Computed values

When an O atom (bonded to 1 In, 1 Ga and 1 Zn; 2.62 Å from the defect) at an O vacancy holding one H (charge -1; as H on metal; the missing O was bonded to 2 Ga and 1 Zn; nearest metals In at 2.0 Å, In at 2.1 Å, In at 2.4 Å, Ga at 2.8 Å and Ga at 3.5 Å) in am-InGaZnO₄ is calculated with HSE06 on r2SCAN geometries (remark: such values missed their lab check; a learned potential made the glass; it may ionize in a larger cell; metals trap two of the electrons, and in HSE06 such forms are almost never as stable as charge +1), the ¹⁷O NMR quadrupolar coupling parameter C_Q is 6.35 MHz.
We ran DFT-r2SCAN on an O atom (bonded to 3 Ga at 1.87 to 1.97 Å) (the 2nd highest in coupling of 3 such) in am-Ga₂O₃ (melt-quench model no. 2, without defects) (remark: such values missed their lab check; a learned potential made the glass) and found that its ¹⁷O NMR quadrupolar coupling parameter C_Q is 5.94 MHz and its asymmetry parameter η of the electric field gradient tensor is 0.32.
We ran r2SCAN with semicore states on an O atom (bonded to 4 In at 2.05 to 2.30 Å) in amorphous multicomponent oxide with In, Ga and Zn cations in a mole ratio of 10:1:1 (melt-quench model no. 4, without defects) (remark: such values missed their lab check; a learned potential made the glass) and found that its ¹⁷O NMR quadrupolar coupling parameter C_Q is 1.81 MHz.
We ran HSE06 on r2SCAN geometries on an O atom (bonded to 3 Ga and 1 Zn; 2.93 Å from the defect) at an O vacancy (charge 0; the missing O was bonded to 1 In and 2 Ga; nearest metals Ga at 1.4 Å, In at 1.7 Å, Ga at 2.9 Å, Zn at 3.3 Å and Ga at 3.4 Å) in amorphous multicomponent oxide with In, Ga and Zn cations in a mole ratio of 1:2:1 (remark: such values missed their lab check; a learned potential made the glass) and found that its ¹⁷O NMR quadrupolar coupling parameter C_Q is 2.97 MHz.
When an O atom (bonded to 2 In, 1 Ga and 1 Zn; 2.83 Å from the defect) at interstitial H (charge -1; as H on metal; nearest metals Zn at 1.6 Å, In at 2.0 Å, Zn at 3.0 Å, Ga at 3.1 Å and Zn at 3.2 Å) in amorphous multicomponent oxide with In, Ga and Zn cations in a mole ratio of 5:1:6 is calculated with HSE06 on r2SCAN geometries (remark: such values missed their lab check; a learned potential made the glass; usually not the lowest form at this charge), the ¹⁷O NMR quadrupolar coupling parameter C_Q is -3.18 MHz.
We ran HSE06 on r2SCAN geometries on an O atom (neighbours In at 2.17 Å (which has 4 O), In at 2.20 Å (6 O), In at 2.21 Å (5 O), In at 2.42 Å (5 O); 2.63 Å from the defect) at an O vacancy (charge 0; the missing O was bonded to 3 In; nearest metals In at 1.8 Å, In at 2.2 Å, In at 2.3 Å, In at 2.8 Å and Ga at 3.8 Å) in amorphous In-Ga oxide (In:Ga = 3:1) (remark: such values missed their lab check; a learned potential made the glass) and found that its ¹⁷O NMR quadrupolar coupling parameter C_Q is -3.33 MHz and its asymmetry parameter η of the electric field gradient tensor is 0.69.
When an O atom (bonded to 3 In and 1 Ga; 3.55 Å from the defect) at interstitial H (charge +1; as a hydroxyl; nearest metals Ga at 2.4 Å, In at 2.7 Å, In at 2.8 Å, Ga at 3.1 Å and Ga at 3.3 Å) in amorphous In-Ga oxide (In:Ga = 1:1) is calculated with DFT-r2SCAN (remark: such values missed their lab check; a learned potential made the glass), the ¹⁷O NMR quadrupolar coupling parameter C_Q is -2.44 MHz and the asymmetry parameter η of the electric field gradient tensor is 0.45.
We ran DFT-r2SCAN on an O atom (bonded to 1 In and 3 Zn; 3.66 Å from the defect) at an O vacancy (charge 0; the missing O was bonded to 1 In and 3 Zn; nearest metals Zn at 1.4 Å, Zn at 1.8 Å, Zn at 1.9 Å, In at 2.3 Å and Zn at 3.0 Å) in amorphous In-Zn-O with In:Zn = 1:1 (remark: such values missed their lab check; a learned potential made the glass; the sign means little, as η is near 1) and found that its ¹⁷O NMR quadrupolar coupling parameter C_Q is 3.05 MHz and its asymmetry parameter η of the electric field gradient tensor is 0.90.
We ran HSE06 on r2SCAN geometries on an O atom (bonded to 1 In, 1 Ga and 2 Zn; 2.97 Å from the defect) at interstitial H (charge +1; as a hydroxyl; nearest metals Zn at 2.3 Å, Zn at 2.6 Å, In at 2.6 Å, In at 2.6 Å and Ga at 2.8 Å) in amorphous multicomponent oxide with In, Ga and Zn cations in a mole ratio of 5:1:3 (remark: such values missed their lab check; a learned potential made the glass) and found that its ¹⁷O NMR quadrupolar coupling parameter C_Q is -1.87 MHz.
We ran r2SCAN with semicore states on an O atom (bonded to 2 In and 1 Ga at 1.87 to 2.16 Å) in amorphous In-Ga-O with In:Ga = 1:2 (melt-quench model no. 1, without defects) (remark: such values missed their lab check; a learned potential made the glass) and found that its ¹⁷O NMR quadrupolar coupling parameter C_Q is 5.69 MHz.
We ran LAK on r2SCAN geometries on an O atom (bonded to 1 Ga and 3 Zn; 2.63 Å from the defect) at an O vacancy holding one H (charge -1; as H on metal; the missing O was bonded to 1 Ga and 3 Zn; nearest metals Ga at 1.7 Å, Zn at 2.0 Å, Zn at 2.5 Å, Zn at 2.6 Å and Zn at 3.3 Å) in amorphous In-Ga-Zn oxide (In:Ga:Zn = 1:1:4) (remark: such values missed their lab check; a learned potential made the glass; it may ionize in a larger cell; metals trap two of the electrons, and in HSE06 such forms are almost never as stable as charge +1; includes a lasting rearrangement of the glass) and found that its ¹⁷O NMR quadrupolar coupling parameter C_Q is -2.81 MHz.
We ran DFT-r2SCAN on an O atom (of a hydroxyl; neighbours In at 2.11 Å (which has 6 O), Zn at 2.17 Å (5 O), In at 2.27 Å (6 O); H at 1.003 Å; 1.0 Å from the defect) at interstitial H (charge -1; as a hydroxyl; nearest metals In at 2.6 Å, In at 2.8 Å, Zn at 2.8 Å, In at 2.9 Å and Zn at 3.0 Å) in amorphous multicomponent oxide with In, Ga and Zn cations in a mole ratio of 4:2:3 (remark: such values missed their lab check; a learned potential made the glass; it may ionize in a larger cell; metals trap two of the electrons, and in HSE06 such forms are almost never as stable as charge +1) and found that its ¹⁷O NMR quadrupolar coupling parameter C_Q is -4.50 MHz and its asymmetry parameter η of the electric field gradient tensor is 0.39.
We ran DFT-r2SCAN on an O atom (bonded to 2 In and 1 Ga; 2.95 Å from the defect) at an O vacancy holding one H (charge +1; as H on metal; the missing O was bonded to 1 In, 1 Ga and 1 Zn; nearest metals Ga at 1.8 Å, In at 2.3 Å, Zn at 2.6 Å, Ga at 3.3 Å and Zn at 3.5 Å) in amorphous multicomponent oxide with In, Ga and Zn cations in a mole ratio of 2:1:1 (remark: such values missed their lab check; a learned potential made the glass) and found that its ¹⁷O NMR quadrupolar coupling parameter C_Q is 3.91 MHz and its asymmetry parameter η of the electric field gradient tensor is 0.33.
We ran LAK on r2SCAN geometries on an O atom (bonded to 1 In and 2 Ga; 1.85 Å from the defect) at interstitial H (charge -1; as a hydroxyl; nearest metals Zn at 2.3 Å, Ga at 2.4 Å, Ga at 2.4 Å, In at 2.8 Å and In at 3.2 Å) in amorphous In-Ga-Zn oxide (In:Ga:Zn = 1:3:2) (remark: such values missed their lab check; a learned potential made the glass; metals trap two of the electrons, and in HSE06 such forms are almost never as stable as charge +1; includes a lasting rearrangement of the glass) and found that its ¹⁷O NMR quadrupolar coupling parameter C_Q is 3.88 MHz.